Simulation summary

r2SCAN meta-GGA predicts that interstitial S in PdGe64 (R-3m) has a volume that one added S atom takes up of 25.1 Å³ and a change of the cell's net moment with one S atom added of 0.00 μB.
r2SCAN meta-GGA gives CaPt₃Al₂ intermetallic (P6/mmm) a net moment of 0.00 μB/atom.
HSE06 hybrid DFT gives Ba₁₆Cu₃₁InO₃₂ (barium copper indium oxide) (C2/m) a calculated band gap of 1.80 eV.
r2SCAN+rVV10, with faces that a learned potential relaxed and DFT didn't predicts that ordered Mg₀.₂₅Zn₀.₇₅S (P4̄3m) (face: (1 1 1)) has a formation energy of a 5 nm particle, from slabs that a learned potential relaxed and DFT didn't of -1.014 eV per atom.
r2SCAN, without spin-orbit coupling, averaged at 300 K, over all directions gives alarsite (aluminum orthoarsenate) a mean hole mass of 9.24 mₑ.
r2SCAN meta-GGA predicts that the (210) facet of A15 AuTa₃ has a work function of 4.38 eV.
the study of adsorption in BEEF-vdW (on RPBE's structures) predicts that the (010) facet of Sc₃Co₂Si₃ (scandium cobalt silicide) (Cmcm) has a spread of the adsorption energy of O over BEEF-vdW's ensemble of 0.32 eV, a spread of the adsorption energy of N over BEEF-vdW's ensemble of 0.34 eV and a spread of the adsorption energy of N less that of O over BEEF-vdW's ensemble of 0.19 eV.
r2SCAN meta-GGA gives a dilute Pb solute in MnFe2Ge3 (Cmmm) a heat of solution of Pb of 1.06 eV, a heat of solution of Pb at saturation of 1.06 eV and a change of volume by one atom of Pb of 11.1 Å³.